## tetragonal SSbU (P4/nmm)
r2SCAN meta-GGA results
mean energy of the filled antimony 5p states measured from the Fermi level: -3.44 eV
per-atom electron population of the occupied S(3p) states: 4.5
mean energy of the filled sulfur 3p states measured from the Fermi level: -4.01 eV